When a nanosheet of ZrTi<sub>2</sub>Sn<sub>2</sub>Se<sub>10</sub> (space group C2/m) (N = 2 layers) is calculated with LDA, the electron affinity (EA) is 5.66 eV.